DFT results

HSE12 gives a sheet of Mo2SeTe3 a mean density of states in a window of roughly ±0.4 eV centred on E_F of 0.183 states/eV per atom.